Within mBEEF, the point defect Hf_Ba in BaLaSi₂ in P2₁/m (1 in 8) is found to have a DOS near E_F (about ±0.4 eV) of 0.625 states/eV per atom.

Within DFT-LDA, As substituting for Te (site 1 of 2) in Hf5S2Se6Te2 in P3m1 (1 in 6) is found to have a DOS near E_F (about ±0.4 eV) of 0.187 states/eV per atom.

SrMgAl4 in P6/mmm was studied in MS2, where its DOS near E_F (about ±0.4 eV) equals 0.456 states/eV per atom.

Within DFT (PBEsol), a neutral Si vacancy (site 4 of 6) in VMoPt4Si6 in Pm (24-atom cell) is found to have a DOS near E_F (about ±0.4 eV) of 0.433 states/eV per atom.

Within DFT (PBEsol), the point defect V_N⁰ in In₅N₂PAs₂ in Imm2 (30-atom cell) is found to have a DOS near E_F (about ±0.4 eV) of 0.169 states/eV per atom.

FeCoAl in P3m1 was studied in MS-PBEl, where its DOS near E_F (about ±0.4 eV) equals 0.631 states/eV per atom, its spin polarisation near the Fermi level equals -18.58 % and its maximum spin magnetic moment on a single atom equals 2.644 μB.

Ga substituting for Ge in Ca3Ru4Ge4 in I-43m (1 in 12) was studied in r2SCAN meta-GGA, where its DOS near E_F (about ±0.4 eV) equals 0.502 states/eV per atom.

The point defect V_Se⁰ in TaSnS₃Se in P3m1 (24-atom cell) was studied in rVV10, where its DOS near E_F (about ±0.4 eV) equals 0.302 states/eV per atom.

Within r²SCAN+SOC, delta-WN is found to have a DOS near E_F (about ±0.4 eV) of 0.516 states/eV per atom.

Within DFT (PBEsol), In substituting for Ga in MgGa in P-6m2 (1 in 18) (remark: doubtful) is found to have a DOS near E_F (about ±0.4 eV) of 0.352 states/eV per atom.

Ge₆Si₅C in Pm was studied in GFN1-xTB (tight binding), where its DOS near E_F (about ±0.4 eV) equals 0.113 states/eV per atom.

Within r2SCAN meta-GGA, In₅Ga₂Sb₇ in F222 is found to have a DOS near E_F (about ±0.4 eV) of 0.398 states/eV per atom.

A neutral N vacancy (site 1 of 3) in AlB3N3As in Pm (32-atom cell) was studied in AM05, where its DOS near E_F (about ±0.4 eV) equals 0.129 states/eV per atom.

The point defect O_N in Sr₂RhPtN in P4/mmm (1 in 6) was studied in r2SCAN meta-GGA, where its DOS near E_F (about ±0.4 eV) equals 0.300 states/eV per atom.

The point defect Au_Ag (5-fold site) in La₂Ag₃InAl₄ in P4̄m2 (1 in 12) was studied in HSE03, where its DOS near E_F (about ±0.4 eV) equals 0.397 states/eV per atom.

Within r2SCAN meta-GGA, Y₆VO₁₂ in R3̄ is found to have a DOS near E_F (about ±0.4 eV) of 0.385 states/eV per atom, a spin polarisation near the Fermi level of -37.89 % and a maximum spin magnetic moment on a single atom of 0.158 μB.

Hf₄Mn in I4/m was studied in r2SCAN meta-GGA, where its DOS near E_F (about ±0.4 eV) equals 0.900 states/eV per atom.

The point defect Ni_Zr⁰ in ZrNbNiP in P2₁/m (32-atom cell) was studied in HSE06 hybrid DFT, where its DOS near E_F (about ±0.4 eV) equals 0.499 states/eV per atom.

Within HSE06 hybrid DFT, Fe3H4O2F8 in C2/m (remark: not the ground state) is found to have a DOS near E_F (about ±0.4 eV) of 0.128 states/eV per atom, a spin polarisation near the Fermi level of -100 % and a maximum spin magnetic moment on a single atom of 4.203 μB.

Within DFT (PBEsol), the point defect V_Ag⁰ (site 2 of 2) in CrAu₁₂Ag₃ in P4/mmm (32-atom cell) is found to have a DOS near E_F (about ±0.4 eV) of 0.384 states/eV per atom, a spin polarisation near the Fermi level of 13.52 %, a total spin moment per cell of 8.593 μB and a maximum spin magnetic moment on a single atom of 3.768 μB.

The point defect Mg_Cu in Cu₃SbS₄ in P4̄3m (1 in 12) was studied in r2SCAN meta-GGA, where its DOS near E_F (about ±0.4 eV) equals 0.269 states/eV per atom.

The point defect Ni_Ge⁰ in SrNi₂Ge in P6₃/mmc (32-atom cell) was studied in r2SCAN meta-GGA, where its DOS near E_F (about ±0.4 eV) equals 0.612 states/eV per atom.

Within rMS-RPBEl, YTi2Co2 in I4/mmm is found to have a DOS near E_F (about ±0.4 eV) of 0.825 states/eV per atom.

The point defect Sn_In in ZrNi₄In in F4̄3m (12.5% Sn) was studied in HSE06 hybrid DFT, where its DOS near E_F (about ±0.4 eV) equals 0.584 states/eV per atom.

Within DFT (PBEsol), Ir substituting for Ni in B2 NiAl in Pm-3m (1 in 16) is found to have a DOS near E_F (about ±0.4 eV) of 0.436 states/eV per atom.

Within BEEF-vdW, the point defect Au_Co in Sc₂Ru₃Co in R3̄m (1 in 4) is found to have a DOS near E_F (about ±0.4 eV) of 1.056 states/eV per atom, a total spin moment per cell of 0.013 μB and a maximum spin magnetic moment on a single atom of 0.008 μB.

The point defect Cᵢ⁰ in Ca₂Cu₄ZnGe₃ in P4̄m2 (30-atom cell) was studied in DFT-LDA, where its DOS near E_F (about ±0.4 eV) equals 0.369 states/eV per atom.

Within HSE06 hybrid DFT, S substituting for P (site 1 of 2) in Y5HfP6 in C2/m (1 in 18) (remark: doubtful: the average over energy may be far from the value at the Fermi level itself, and can even change the other way) is found to have a DOS near E_F (about ±0.4 eV) of 0.169 states/eV per atom.

The point defect Liᵢ⁰ in NbSi₄C₅ in P3m1 (70-atom cell) was studied in r2SCAN meta-GGA, where its DOS near E_F (about ±0.4 eV) equals 0.181 states/eV per atom.

The point defect Co_Cr in CrTi₂MoN₄ in P3m1 (1 in 4) was studied in DFT (PBEsol), where its DOS near E_F (about ±0.4 eV) equals 0.570 states/eV per atom, its spin polarisation near the Fermi level equals -1.08 %, its total spin moment per cell equals 0.483 μB and its maximum spin magnetic moment on a single atom equals 0.774 μB.

Within r²SCAN+SOC, MgYAu₂ in P4/mmm is found to have a DOS near E_F (about ±0.4 eV) of 0.455 states/eV per atom.

Within HSEsol, the point defect Pd_Au (site 1 of 2) in Au₃Ag₁₂Cu in P4/mmm (1 in 6) is found to have a DOS near E_F (about ±0.4 eV) of 0.249 states/eV per atom.